1. Ti$_{2}$PdNi$_{3}$Al$_{2}$ in P3m1, [1$\bar{1}$00] axis strained uniaxially by +1%: r2SCAN average lateral strain -0.297 %
2. Co$_{9}$B$_{2}$Ge$_{4}$ in I$\bar{4}$2m, [001] axis strained uniaxially by +1.5%: r2SCAN average lateral strain -0.409 %
3. Zr$_{2}$NbSi$_{2}$ in P4/mbm, [110] axis strained uniaxially by -2.4%: r2SCAN average lateral strain 0.662 %
4. ZrPo in P6$_{3}$/mmc, [1$\bar{1}$00] axis strained uniaxially by +0.5%: r2SCAN average lateral strain -0.157 %
5. FeZnPb$_{2}$O$_{6}$ in R3, [0001] axis strained uniaxially by -1.5%: r2SCAN average lateral strain 0.413 %
6. Ca$_{3}$CuN$_{2}$O in P4/mmm, [001] axis strained uniaxially by +2%: r2SCAN average lateral strain -0.440 %
7. ordered GaTe$_{0.25}$Se$_{0.75}$ in P6$_{3}$mc, [1$\bar{1}$00] axis strained uniaxially by +1%: rev-vdW-DF2 average lateral strain -0.218 %
8. gamma-titanium monoaluminide, [001] axis strained uniaxially by +0.5%: r2SCAN average lateral strain -0.151 %
9. Cu$_{2}$ZnGaTe$_{4}$ in I$\bar{4}$, [100] axis strained uniaxially by +0.5%: r2SCAN average lateral strain -0.151 %
10. Ge$_{4}$Sb$_{2}$S$_{7}$ in R$\bar{3}$m, [1$\bar{1}$00] axis strained uniaxially by -3%: r²SCAN+rVV10 average lateral strain 0.846 %
11. Ce$_{2}$HfO$_{6}$ in P$\bar{3}$m1, [0001] axis strained uniaxially by -3%: r2SCAN average lateral strain 1.116 %
12. V$_{5}$Cr$_{3}$ in P4/mmm, [110] axis strained uniaxially by +2%: r2SCAN average lateral strain -0.949 %
13. keatite (silicon(IV) oxide), [110] axis strained uniaxially by -4.5%: PBEsol average lateral strain 2.485 %
14. Y$_{2}$Co$_{6}$Al$_{3}$B in P$\bar{6}$m2, [0001] axis strained uniaxially by -2%: PBEsol average lateral strain 0.836 %
15. beta-CuCNS in R3m, [11$\bar{2}$0] axis strained uniaxially by +1.6%: HSE06 average lateral strain -0.394 %
16. ZrTaS$_{2}$Te$_{2}$ in P3m1, [1$\bar{1}$00] axis strained uniaxially by -3.6%: r²SCAN+D3(BJ) average lateral strain 0.822 %
17. Fe$_{2}$Co$_{3}$Pt in P$\bar{3}$m1, [0001] axis strained uniaxially by -1.2%: PBEsol average lateral strain 0.258 %
18. NbC (columbium carbide) in P$\bar{6}$m2, [0001] axis strained uniaxially by +0.8%: r2SCAN average lateral strain -0.181 %
19. Ru$_{3}$RhCo$_{6}$ in P3m1, [1$\bar{1}$00] axis strained uniaxially by +4.5%: PBEsol average lateral strain -1.228 %
20. Hg3Zn3Se4Te2 in P3m1, -4.5% uniaxial strain along [0001]: r2SCAN average lateral strain 1.429 %
21. Sc5Ge3 in P63/mcm, +1.6% uniaxial strain along [1-100]: r2SCAN average lateral strain -0.311 %
22. Ge$_{2}$SiN$_{4}$ in I$\bar{4}$2d, [001] axis strained uniaxially by +1%: HSE06 average lateral strain -0.355 %
23. Y$_{3}$PdIn$_{5}$ in P$\bar{6}$2m, [1$\bar{1}$00] axis strained uniaxially by +1.5%: r2SCAN average lateral strain -0.405 %
24. MnPd in P4/mmm, [001] axis strained uniaxially by -0.75%: PBEsol average lateral strain 0.326 %